* La3 Nb1 O7 (#63), +1.2% uniaxial strain along [100]: PET-MAD-S 1.6 (machine-learned potential) energy relative to the unstrained cell 1.047 meV/atom, uniaxial stress, positive in tension 1.934 GPa
* wurtzite-derived zinc silicon nitride, -2% uniaxial strain along [010]: CHGNet 0.3.0 (machine-learned potential) energy relative to the unstrained cell 2.855 meV/atom, uniaxial stress, positive in tension -4.267 GPa
* Fe3 Mo5 Zr4 (#12), +2% uniaxial strain along [010], other dimensions held: EAM (force field) energy relative to the unstrained cell 6.608 meV/atom, uniaxial stress, positive in tension 6.278 GPa
* ordered In$_{0.5}$Ga$_{0.5}$N (#156), +4.5% biaxial strain in the (0001) plane: GFN1-xTB (tight binding) energy relative to the unstrained cell 27.34 meV/atom, mean in-plane stress, positive in tension 6.136 GPa
* Co1 Cu1 Li4 O4 (#10), -1% biaxial strain in the (001) plane: MACE-MPA-0 (machine-learned potential) energy relative to the unstrained cell 1.345 meV/atom, mean in-plane stress, positive in tension -2.196 GPa
* Al1 Cu2 In1 O4 (#44), -0.5% biaxial strain in the (100) plane: DFT-PBE energy relative to the unstrained cell 0.689 meV/atom, mean in-plane stress, positive in tension -1.704 GPa
* Al5 Ga1 P6 (#157), -1.6% biaxial strain in the (0001) plane: PET-MAD-S 1.6 (machine-learned potential) energy relative to the unstrained cell 6.472 meV/atom, mean in-plane stress, positive in tension -3.221 GPa
* O4 Ru1 Ti1 (#14), +3% biaxial strain in the (010) plane, other dimensions held: DFT-PBE (remark: doubtful) energy relative to the unstrained cell 28.60 meV/atom
* Ag1 La3 S7 Si1 (#173), -1.5% uniaxial strain along [0001]: PET-OMat-S (machine-learned potential) energy relative to the unstrained cell 1.301 meV/atom, uniaxial stress, positive in tension -1.232 GPa
* Ge2 Hg3 K2 S8 (#5), +1.5% uniaxial strain along [100]: DFT-PBEsol energy relative to the unstrained cell 0.315 meV/atom, uniaxial stress, positive in tension 0.292 GPa
* Al2 As2 In1 P1 (#44), +2.4% biaxial strain in the (010) plane, other dimensions held: GFN1-xTB (tight binding) energy relative to the unstrained cell 11.61 meV/atom, mean in-plane stress, positive in tension 3.199 GPa
* Li3FeN2 (Ibam), -1% uniaxial strain along [010]: PET-OMat-S (machine-learned potential) energy relative to the unstrained cell 0.611 meV/atom, uniaxial stress, positive in tension -2.154 GPa